First-principles data

| Formula | Symmetry | Case | Functional | Remark | Result |
|---|---|---|---|---|---|
| ruthenium metal | P63/mmc | hop of a single Mg impurity into an adjacent Ru vacancy, jump vector (1, 1, 0) in fractional coordinates, jump length 2.7 Å | RPBE | not checked against measurements | energy barrier Eb 0.72 eV |
| alpha-quartz silicon dioxide | P3221 | P–Ge defect pair (P_Si–Ge_Si), charge +1, atom: P with 4 O at 1.53 to 1.54 Å, part of the defect | PBEsol ΔSCF on r2SCAN geometries | such values missed their lab check, which had only other elements | P 2p binding energy minus that of phosphorus substituting for silicon in charge state +1 -0.15 eV |
| the reaction Mo(N(CH3)2)4* → Mo(CH3NCH2)(N(CH3)2)3* + H* on Mo(110) precovered with 3.4 C2H5 per nm² | - | 1.75 nm² cell | r2SCAN+rVV10//rev-vdW-DF2 | the same calculation in rev-vdW-DF2 missed its lab check on clean surfaces' barriers | activation energy from the adsorbed reactant 0.49 eV; apparent activation barrier, referenced to the gas-phase reactant -2.18 eV; change in apparent activation energy relative to the clean surface, both measured from the gas phase 1.79 eV |
| interstitial O in a-InGaZnO4 at a reduced density of 5.24 g/cm³ | - | charge -2, as an oxide ion, with O bonded to Zn at 1.96 Å, Zn at 2.00 Å, In at 2.10 Å | DFT (r2SCAN) | a learned potential made the glass | highest harmonic vibrational frequency of the defect atoms (host fixed) 494 cm^-1; Bader effective charge of that O -1.27 e |